[PW91] Sn3Bi2 [P-3m1], (0001) surface, 21.0 Å film: work function Φ = 4.0 eV
[DFT-PBEsol] Sb2SeTe2, As replacing Te (6-fold site) in a sheet, 12.5% As (remark: doubtful): work function Φ = 5.4 eV
[optB88-vdW] STi [No. 187], (11-20) surface plane, 11.4 Å film: work function Φ = 4.0 eV
[DFT (LDA)] CHfN2Zr2 [No. 44], (010) surface plane, 6.9 Å film: work function Φ = 2.8 eV
[DFT (LDA)] hexagonal MoP, (11-20) surface plane, 4.8 Å film: work function Φ = 5.0 eV
[DFT-PBE] AlAu [No. 11], (010) surface plane, 5.2 Å film: work function Φ = 4.3 eV
[DFT (LDA)] BCGeV [No. 160], sheet, 1 layer (remark: doubtful): work function Φ = 6.4 eV
[DFT-PBE] monoclinic CoGe, (100) surface plane, 11.4 Å film: work function Φ = 4.5 eV
[DFT-PBEsol] Rh3Te4 [No. 12], (001) surface plane, 5.9 Å film: work function Φ = 4.8 eV
[PBEsol+U] ordered W0.5Mo0.5O2 [No. 65], (010) surface plane, 14.0 Å film: work function Φ = 5.2 eV
[DFT-PBE] Au2Bi2InSn [No. 160], (11-20) surface plane, 9.4 Å film: work function Φ = 4.1 eV
[rev-vdW-DF2] Rh2Ru5 [No. 12], (100) surface plane, 4.4 Å film: work function Φ = 5.0 eV